First-principles data

Task: estimate the WC result for rhombohedral MoBiF$_{6}$ (R$\bar{3}$, rhombohedral).
Answer: largest on-site spin moment 1.673 Bohr magnetons